Computed values

α-cristobalite SiO$_2$(101) slab terminated by 4.9 single Si–OH groups per nm² of surface, etch step (*O)SiF3 + NH3(g) → *OH + SiF3(NH2)(g) (NH3 breaking the last Si-O back bond; once the site has reacted with 2 HF), simulation box with 1.63 nm² in-plane area / HSE06-D3(BJ)//r²SCAN+rVV10 with a CCSD(T) cluster correction (remark: not checked against measurements) / adsorption energy before reaction (negative if bound): -0.78 eV / reaction energy (from the separated reactants to the separated products): 0.73 eV / reaction energy (from the separated reactants to the adsorbed products, before desorption): 0.04 eV / desorption energy of the gaseous product: 0.69 eV
Si(100)-(2×1), with one H on each dimer atom versus amorphous SiO2 with 4.1 OH per nm², initial uptake of (tert-butyl)phosphine with no inhibitor, precursor at 10 Pa / transition-state theory on optB88-vdW//r²SCAN+rVV10 (no better than guessing on published processes) (remark: r2SCAN+rVV10 missed its lab check on sticking probabilities; first steps on ideal surfaces, not a film's selectivity; one patch of a glass that a learned potential made; the limits are for a further step that takes 1 s or no time; the slab has a lower form; this approach missed its lab check on selectivity; uptake on SiO2 may be too low) / lower limit of log10 of the uptake rate on H-terminated Si over that on SiO2 (400 °C): 4.7 / lower limit of log10 of the uptake rate on H-terminated Si over that on SiO2 (500 °C): 2.5 / lower limit of log10 of the uptake rate on H-terminated Si over that on SiO2 (600 °C): 2.9 / upper limit of log10 of the uptake rate on H-terminated Si over that on SiO2 (400 °C): 9.1 / upper limit of log10 of the uptake rate on H-terminated Si over that on SiO2 (500 °C): 8.1 / upper limit of log10 of the uptake rate on H-terminated Si over that on SiO2 (600 °C): 7.3
RhBr⁺ → Br⁺ + Rh (gas phase) / ωB97M-V//ωB97X-D3(BJ) (remark: not checked against measurements; includes a large, rough spin-orbit shift; a ground state's spin is unsure; an atom's spin-orbit lowering may be too small) / dissociation energy at 0 K: 6.13 eV
CH$_2$C* → CHC* + H* on W(110) / harmonic transition-state theory on RPBE//rev-vdW-DF2 / log10 of the forward rate constant in s⁻¹ (200 °C): 10.9 / log10 of the forward rate constant in s⁻¹ (300 °C): 11.2 / log10 of the forward rate constant in s⁻¹ (400 °C): 11.4 / log10 of the backward rate constant in s⁻¹ (300 °C, per site at unit coverages): 1.2
hydroxyl-terminated wurtzite ZnO(0001) with bridging OH at a surface density of 5.6 nm⁻², surface O atom (bonded to H and Zn; accepting an H bond from O; 0.6 Å above the adsorbate-free surface's top heavy atom) beside intact adsorbed acetic acid, coverage 0.92 × 10¹⁴ cm⁻² / r²SCAN ΔSCF on r²SCAN+rVV10 geometries (remark: the slab has an unscreened polarization field; the slab's own field lowers the top's lines by roughly 0.2 eV against the substrate's; at best metastable, as a reacted form is lower; a bond of the surface opens) / core-level O 1s binding energy (from the vacuum level of the adsorbate-free surface, calibrated to one measured line): 534.25 eV / core-level O 1s binding-energy shift (relative to the substrate's own line): 0.97 eV / initial-state part of the O 1s shift (relative to the substrate's own line): -0.40 eV
Si$_{0.5}$Ge$_{0.5}$(100)(2×1) with one Cl per dimer atom, etch step (*Ge)2GeCl2 + H(g) → (*Ge)GeHCl2 + *Ge• (H• breaking the Ge-Ge back bond; once the site has reacted with 1 Cl2), at a site where one Ge atom starts bonded to Cl at 2.14, Cl at 2.25, Ge at 2.43, Ge at 2.53 Å, 1.22 nm² cell / r²SCAN+rVV10 (remark: includes the strain of a crowded layer; one random arrangement of the alloy) / zero-point correction to the reaction energy (from the separated reactants to the product): 0.21 eV
MgO, Na atom occupying a Mg lattice site, q = -1, no scattering by free electrons or holes / PBEsol (partly with r²SCAN force constants) + T-matrix and Boltzmann transport (remark: the same calculation in r2SCAN missed its lab check on dopants that give free carriers; the defect's scattering is probably a little low) / lattice thermal conductivity at 300 K (1e17 defects/cm³): 54.2 W/(m K) / lattice thermal conductivity at 300 K (1e18 defects/cm³): 54.2 W/(m K) / lattice thermal conductivity at 300 K (1e19 defects/cm³): 53.8 W/(m K) / lattice thermal conductivity at 300 K (1e20 defects/cm³): 50.4 W/(m K) / lattice thermal conductivity at 300 K (1e21 defects/cm³): 36.0 W/(m K)
gas-phase reaction ZrF3 → ZrF2 + F / PBE0-D3(BJ) (remark: not checked against measurements; a ground state's spin is unsure) / reaction enthalpy at 298 K: 657.8 kJ/mol / reaction entropy at 298 K and 1 bar: 136 J/(mol K)
a free-standing (111) film of 5 cation layers cut from polar orthorhombic (Pca21) HfO2, polar axis c, with 1 × (O replaced by 2 Cl) on each face per 45 Å² cell / r²SCAN on r²SCAN+rVV10 geometries (remark: not checked against measurements) / energy of the crystal that it was cut from relative to the bulk monoclinic (P21/c) phase: 61.7 meV per cation / vacuum level at the polarization's positive face minus that at its negative face: -2.05 eV
Ge, H interstitial defect, at the measured lattice, charge +1, D3d symmetry / DFT (PBEsol) / mean distance from H to 2 Ge neighbours (for the defect's H, 64-site cell, one k-point): 1.661 Å
GeH$_4$ on beta-Si$_3$N$_4$ (0001) having 6.0 NH$_2$/nm² plus 6.0 NH/nm², coverage 0.67 × 10¹⁴ cm⁻², molecular state / r²SCAN+rVV10 / shortest nonbonded distance from adsorbate Ge to surface N: 3.40 Å / largest change in Ge-H bond length on adsorption: 0.009 Å
(P, N) co-doped rutile TiO$_2$ with 1 P replacing Ti and 1 N replacing O in 8 formula units, most stable configuration found, cell and ions fully relaxed, P1 symmetry, ideal rutile axes (a ≤ b) / DFT (LDA) (remark: not checked against measurements; the cell is polar, so this may be a frozen ferroelectric's response; undoped rutile TiO2 comes out much too soft; includes local shifts around the defects) / ionic polarization from formal charges: 27.2 μC/cm²
gaseous InMe2(AsH3), name: (arsine)dimethylindium / r²SCAN-D4//ωB97X-D3(BJ) (remark: not checked against measurements) / vertical ionization energy: 6.24 eV / adiabatic ionization energy: 5.38 eV / vertical electron affinity: 0.59 eV / adiabatic electron affinity: 1.14 eV / anion vertical detachment energy: 1.52 eV
Al3Sc (Pm-3m), interstitial Sc, in an open site, not as a dumbbell, lowest such form found / r²SCAN + dilute-defect thermodynamics with r²SCAN vibrations (remark: not checked against measurements) / log10 of the equilibrium concentration per lattice site at 400 °C (stoichiometric crystal): -30.4 / log10 of the equilibrium concentration per lattice site at 400 °C (0.2 at.% excess Al): -37.6 / log10 of the equilibrium concentration per lattice site at 400 °C (0.2 at.% excess Sc): -23.6
the aqueous cleavage of the Si-Si bond of SiH3-SiH3 (a cluster model of silicon) by HCl, 3 further explicit waters, etchant at 1 mol/L, its parts already together, direct path with no adduct / ωB97M-V/SMD//B3LYP-D4 (remark: this method missed its lab check) / Gibbs energy barrier at 25 °C (largest rise from the reactants or any minimum reached first): 131.4 kJ/mol / log10 of the Eyring rate per bond in s⁻¹ (25 °C, 1 mol/L of preassociated etchant): -10.2
the reaction HCHO* → CH2* + O* on Si-terminated NbSi2(10-12) / RPBE//rev-vdW-DF2 (remark: not checked against measurements; the surface itself rearranges) / reaction energy (each species adsorbed separately): -1.35 eV
gas-phase ion-pair formation e⁻ + Pt(CO)2(NCMe) → Pt(CO)2⁻ + MeCN⁺ + e⁻, NCMe: acetonitrile / r²SCAN-D4//ωB97X-D3(BJ) (remark: not checked against measurements) / thermochemical threshold energy at 0 K: 11.03 eV
isolated neutral S–Hf atom pair, unrestricted formalism, lowest electronic state obtained / scalar-relativistic r²SCAN / expectation value of S² (2 Å apart): 0.55
polar orthorhombic ZrO$_2$, Mo atom occupying a Zr lattice site / hybrid DFT (HSE06) (remark: less sure for a partly filled d or f shell; a charge may not be stable; the host's gap may be too narrow) / transition level above valence band (-1/-2): 5.08 eV / transition level below conduction band (-1/-2): 0.45 eV / transition level above valence band (-2/-3): 5.21 eV / transition level below conduction band (-2/-3): 0.32 eV
Ta$_2$C (P$\bar{3}$m1), H interstitial defect, another low-lying interstitial site, hydrogen adjacent to 6 tantalum and 2 carbon atoms, 2.17 Å from the nearest tantalum position in the perfect crystal / DFT (r2SCAN) (remark: not checked against measurements) / relative energy (above r2SCAN's most stable site, which has H next to 4 Ta; without zero-point energy): 0.10 eV
amorphous In-Ga-Zn oxide (In:Ga:Zn = 5:1:6), Zn atom (bonded to 4 O; 2.48 Å from the defect) at interstitial H (charge +1; as a hydroxyl; nearest metals Zn at 2.4 Å, Zn at 2.5 Å, In at 2.5 Å, Zn at 2.5 Å and Ga at 2.6 Å) / LAK on r²SCAN geometries (remark: such values missed their lab check; a learned potential made the glass) / quadrupole coupling C_Q of ⁶⁷Zn: 25.9 MHz
the reaction H2* → 2 H* on Ir(111) precovered with 1.2 (EtCp) per nm², 1.61 nm² cell / r²SCAN+rVV10//rev-vdW-DF2 (remark: not checked against measurements) / reaction energy (each species adsorbed separately): -0.83 eV
the reaction Al(CH3)Br* → AlBr* + CH3* on Mo(110) / harmonic transition-state theory on RPBE//rev-vdW-DF2 (remark: a bond is so stretched that an adsorbate may be little more than its pieces; the barrier may be far too high, as the path may not begin at the reactant's lowest pose; no saddle, as the path falls straight to the products) / log10 of the forward rate constant in s⁻¹ (200 °C): 3.7 / log10 of the forward rate constant in s⁻¹ (300 °C): 5.1 / log10 of the forward rate constant in s⁻¹ (400 °C): 6.0
acid–base equilibrium C$_6$H$_8$N$_3$O$_2$⁻ ⇌ H⁺ + C$_6$H$_7$N$_3$O$_2$²⁻ in aqueous medium, ligand, in any protonation state: L-histidinate / PBE0-D3(BJ)/SMD//B3LYP-D4 with no outer waters and a literature proton hydration energy (remark: the same calculation in ωB97M-V/SMD missed its lab check; the method's mean absolute error on like measurements is 3.8 log units) / pKa at 25 °C: 20.0